Calculated properties

Ba7Ru4O15Br2 (R-3m, rhombohedral) | r²SCAN | wavelength of the reflectance dip: 700 nm | dip reflectance: 9 %
NdP (Fm-3m) | r²SCAN | Re(ε) at 633 nm: 6.9 | absorptive part ε2 of the complex permittivity for 633 nm light: 9.0